## BaZrO2Se (space group P4/mmm)
LDA results
average volume per atom: 19 Å³ per atom

## monoclinic sodium carbonate, +1.5% (001) biaxial strain
PBEsol+D3(BJ) results
remark: doubtful
reciprocal of the direction-averaged inverse hole effective mass: 3.108 m_e

## SnCdO2 (space group P2_1/m, No. 11)
PBE+D3(BJ) results
theoretical density: 6.381 g/cm^3
average nearest-neighbor distance ⟨dNN⟩: 2.134 Å
unit-cell parameter a: 5.084 Å
lattice constant b: 3.511 Å
unit-cell parameter c: 7.793 Å
lattice angle β of the conventional cell: 100.2 °

## TiWO5 (space group Pmn2_1, No. 31), [010] axis strained uniaxially by -2%
PBE results
strain energy per atom: 2.707 meV atom⁻¹
σ (uniaxial, tension positive): -3.469 GPa